| compound | case | theory | mean bond length from Mn to Cl [Å] | mean bond length from Mn to water [Å] | number of hydrogen bonds donated to the outer waters | number of hydrogen bonds accepted from the outer waters |
|---|---|---|---|---|---|---|
| monocation [MnCl(H$_{2}$O)$_{5}$]⁺ in water solution | high-spin octahedral, S = 5/2 | B3LYP-D4/C-PCM with 12 explicit outer waters | 2.483 | 2.252 | 9 | 4 |